Computed values

Y4Pt2N (space group P4/mmm) by r2SCAN → cell volume per atom 20.7 Å³/atom
K3MoO5 (space group P63mc) by r2SCAN+U → total magnetic moment per atom 0.00 μB/atom